Calculated properties

HfS2 [P-3m1] was studied in r2SCAN, where its density equals 5.70 g/cm^3, its E_hull (compound itself excluded from the hull) equals -96 meV atom⁻¹ and its cohesive energy of the solid equals 5.89 eV atom⁻¹. When HfS2 (P-3m1) is measured, the density is 6.03 g/cm³.
Within r2SCAN, HfGa₂Al [#139] is found to have a density of 8.57 g/cm^3, a cohesive energy of the solid of 4.28 eV atom⁻¹ and a total density of states (TDOS) at EF of 0.261 per eV per atom.
Pt₂HgGa [#123] was studied in r2SCAN, where its density equals 16.88 g/cm^3, its E_hull (compound itself excluded from the hull) equals 105 meV atom⁻¹, its cohesive energy of the solid equals 4.02 eV atom⁻¹ and its total density of states (TDOS) at EF equals 0.25 per eV per atom.
Within r2SCAN, Hf4Ir2Pd2Sn2SbAs [Pm] is found to have a density of 13.02 g/cm^3, an E_hull (compound itself excluded from the hull) of 259 meV atom⁻¹, a cohesive energy of the solid of 5.64 eV atom⁻¹ and a total density of states (TDOS) at EF of 0.07 per eV per atom.
LiY6Mg22 [Fm-3m] was studied in r2SCAN, where its density equals 2.51 g/cm^3, its E_hull (compound itself excluded from the hull) equals 2 meV atom⁻¹, its cohesive energy of the solid equals 2.29 eV atom⁻¹ and its total density of states (TDOS) at EF equals 0.58 per eV per atom.
Within r2SCAN, Pt₄Ge [#87] is found to have a density of 18.26 g/cm^3, an E_hull (compound itself excluded from the hull) of 153 meV atom⁻¹, a cohesive energy of the solid of 5.40 eV atom⁻¹ and a total density of states (TDOS) at EF of 0.80 per eV per atom.
NiRu2Al3 [P-3m1] was studied in r2SCAN, where its density equals 7.43 g/cm^3, its E_hull (compound itself excluded from the hull) equals 6 meV atom⁻¹, its cohesive energy of the solid equals 5.45 eV atom⁻¹ and its total density of states (TDOS) at EF equals 0.21 per eV per atom.
Within r2SCAN, ZrMoN2 [Pnma] is found to have a density of 8.17 g/cm^3, an E_hull (compound itself excluded from the hull) of 120 meV atom⁻¹, a cohesive energy of the solid of 6.39 eV atom⁻¹ and a total density of states (TDOS) at EF of 0.10 per eV per atom.
LuOs₂B₂ [#70] was studied in r2SCAN, where its density equals 13.50 g/cm^3, its E_hull (compound itself excluded from the hull) equals 45 meV atom⁻¹, its cohesive energy of the solid equals 7.09 eV atom⁻¹ and its total density of states (TDOS) at EF equals 0.28 per eV per atom.
Within r2SCAN+rVV10, VSbO2F6 [Amm2] is found to have a density of 4.31 g/cm^3, an E_hull (compound itself excluded from the hull) of -30 meV atom⁻¹ and a cohesive energy of the solid of 4.41 eV atom⁻¹.
Within r2SCAN, RbMo₂O₄ [#15] is found to have a density of 5.70 g/cm^3, an E_hull (compound itself excluded from the hull) of 11 meV atom⁻¹ and a cohesive energy of the solid of 5.39 eV atom⁻¹.
Within r2SCAN, RbHfAsSe [#160] is found to have a density of 6.37 g/cm^3 and a cohesive energy of the solid of 4.38 eV atom⁻¹.